First-principles data

| Compound | Symmetry | Functional | Result |
|---|---|---|---|
| LuFeTeO6 | P-31c, no. 163 | r²SCAN+U | magnetization M 0.00 μ_B/atom |
| Tl3Ce2CrSe6 | C2/m, no. 12 | r²SCAN+rVV10 | mean Bader effective charge Q_B of Tl 0.54 e; mean Bader effective charge Q_B of Ce 1.79 e; mean Bader effective charge Q_B of Cr 1.28 e; mean Bader effective charge Q_B of Se -1.08 e |
| Ag2SbTeSe2 | Cmc21 | hybrid DFT (HSE06) | calculated band gap E_g 0.00 eV |
| Ag3HS2 | R-3m | DFT (r2SCAN) | volume 20.6 A^3/atom |
| UBrCl4 | P-1, no. 2 | r²SCAN+rVV10 | magnetization M 0.00 μ_B/atom |
| PuHO | P4/nmm, no. 129 | r²SCAN shifted to the HSE06 gap | long-wavelength limit of the optical refractive index n_∞ 2.49; electronic part of the relative permittivity (ε_el) 6.19; optical constant n at 589 nm 3.18; birefringence in the long-wavelength limit 0.346; 589 nm birefringence 1.387; threshold energy for direct absorption of 1 per micrometer 2.24 eV |
| MgAl5 | Amm2, no. 38 | DFT (r2SCAN) | ρ × λ (worst axis) 7.72 ×10⁻¹⁶ Ω m² |
| Mg5Ir6Sn | Cmmm, no. 65 | DFT (r2SCAN) | bulk modulus B 171 GPa |
| V4WRu3 | Pmmm, no. 47 | DFT (r2SCAN) | C44 115 GPa; C55 108 GPa; C66 104 GPa |
| La2Ni4SnP3 | P-4m2, no. 115 | DFT (r2SCAN) | volume 16.5 A^3/atom |
| BaAuSn2As | Cmcm, no. 63 | r²SCAN+rVV10 | Ba 5d partial density of states at the Fermi level per eV per Ba atom 0.22; Au 5d partial density of states at the Fermi level per eV per Au atom 0.046; Sn 5s partial density of states at the Fermi level per eV per Sn atom 0.066; Sn 5p partial density of states at the Fermi level per eV per Sn atom 0.30; As 4s partial density of states at the Fermi level per eV per As atom 0.015; As 4p partial density of states at the Fermi level per eV per As atom 0.25 |
| C6H2N3Cl3 | P21, no. 4 | r²SCAN+rVV10 | average volume of carbon atoms by Bader partitioning 9.3 Å3; average volume of hydrogen atoms by Bader partitioning 5.8 Å3; average volume of nitrogen atoms by Bader partitioning 14.0 Å3; average volume of chlorine atoms by Bader partitioning 28.2 Å3 |
| antimony(III) telluride | C2/m, no. 12 | r²SCAN+rVV10 | average volume of antimony atoms by Bader partitioning 27.3 Å3; average volume of tellurium atoms by Bader partitioning 37.2 Å3 |
| K2Sc2SnO6 | C2/m, no. 12 | DFT (r2SCAN) | hull distance 8 meV per atom; cohesive energy 5.46 eV atom⁻¹; crystal density 3.87 g/cm3; energy of formation including the spin-orbit interaction -2.727 eV atom⁻¹ |
| LaSc4In5 | P4/mmm, no. 123 | DFT (r2SCAN) | CIE L* 79; CIELAB red-green coordinate a* 3; CIELAB b* 0.00; colour coordinate C* (CIELAB) 3 |
| Ca3(SeO3)2I2 | C2/c, no. 15 | DFT (r2SCAN) | electric field gradient V_zz at Se -35.9 ×10²¹ V/m²; Se quadrupolar asymmetry parameter η_Q 0.17; electric field gradient V_zz at I 11.0 ×10²¹ V/m²; I quadrupolar asymmetry parameter η_Q 0.81; I NQCC (absolute value) 183 MHz; position of the highest-frequency peak in the iodine NQR spectrum 49.8 MHz |